We ran DFT-r2SCAN on BiCdS2Cl [Pnma] and found that its elastic constant (C44) is 25.8 GPa, its elastic constant (C55) is 20.8 GPa and its elastic constant (C66) is 17.6 GPa.
We ran r2SCAN+rVV10 on La₄Bi₂PTe [#10] and found that its elastic constant (C44) is 50.9 GPa, its elastic constant (C55) is 50.5 GPa, its elastic constant (C66) is 36.8 GPa, its elastic constant (C15) is -21.1 GPa, its elastic constant (C25) is 20.7 GPa and its elastic constant (C35) is 0.2 GPa.